Relaxed structures from a DFT study of the reaction SiH3CH3* → SiH2CH3* + H* on Si-terminated Mo3Si(110) precovered with 11.1 C per nm²

They can include metastable forms and reference structures, such as a clean host or a free molecule. Learned potentials proposed many of the starting structures, and made any amorphous part.

A slab (C15Mo48Si24), relaxed in rev-vdW-DF2 with the first 32 atoms held:
87
Lattice="11.9807 0 0 -3.9936 11.2955 0 0 0 25" pbc="T T F"
Si 5.99 0 6
Si 9.984 1.412 6
Si 1.997 2.824 6
Si 5.99 4.236 6
Si -1.997 5.648 6
Si 1.997 7.06 6
Si 5.99 8.472 6
Si -1.997 9.884 6
Mo 0.499 0.706 6.865
Mo 3.494 0.706 6.865
Mo -0.499 3.53 6.865
Mo 8.486 3.53 6.865
Mo 4.493 6.354 6.865
Mo 7.488 6.354 6.865
Mo 0.499 9.178 6.865
Mo 3.494 9.178 6.865
Mo 7.987 0.706 7.729
Mo 5.99 2.118 7.729
Mo 3.994 3.53 7.729
Mo 1.997 4.942 7.729
Mo 0 6.354 7.729
Mo -1.997 7.766 7.729
Mo 7.987 9.178 7.729
Mo 5.99 10.589 7.729
Mo 1.498 2.118 8.594
Mo 10.483 2.118 8.594
Mo 6.489 4.942 8.594
Mo 9.485 4.942 8.594
Mo 2.496 7.766 8.594
Mo 5.491 7.766 8.594
Mo -1.498 10.589 8.594
Mo 1.498 10.589 8.594
Si -0.066 8.492 9.23
Si 0.036 4.276 9.386
Si 3.975 5.637 9.438
Si 7.997 7.096 9.447
Si 3.996 9.922 9.386
Si 7.963 11.29 9.384
Si 7.956 2.877 9.492
Si 4.012 1.379 9.573
Mo 9.374 0.682 10.35
Mo 2.544 3.491 10.325
Mo 6.54 0.867 10.363
Mo 5.494 3.542 10.436
Mo -2.667 9.208 10.404
Mo 6.422 9.296 10.372
Mo 1.384 6.362 10.516
Mo -1.505 6.542 10.469
C 2.362 9.78 10.64
Mo 10.066 3.457 10.986
Mo 5.981 6.457 11.037
Mo 3.843 7.841 11.031
Mo 0.171 10.327 10.999
Mo 0.038 2.008 11.066
C 0.092 8.068 11.065
Mo 1.983 0.524 11.205
Mo 8.118 5.064 11.224
Mo 0.337 4.625 12.011
Mo 3.431 4.89 12.149
C -1.67 5.251 12.146
Mo 3.945 10.529 12.096
C 10.103 1.594 12.184
Mo 7.134 10.839 12.231
Mo 4.577 1.765 12.298
Mo 8.026 2.331 12.418
C 2.712 6.824 12.38
Mo 8.227 7.824 12.364
Mo 1.661 8.58 12.404
C -2.945 10.094 12.416
C 6.594 0.881 12.465
C 5.058 3.817 12.689
Si 1.938 2.728 12.844
Mo -0.719 7.284 12.85
Si 5.673 8.606 12.851
C 2.764 1.132 13.218
Si 6.308 5.069 13.248
C 6.354 6.94 13.175
C -0.074 9.509 13.217
C 7.933 4.243 13.366
Si -1.498 10.613 13.429
Si 1.402 10.896 13.362
Si 9.153 5.597 13.544
C 1.857 4.411 13.578
C 5.55 10.317 13.582
Si 1.477 6.208 13.738
C -2.523 7.396 13.839
Si 9.363 0.806 13.894
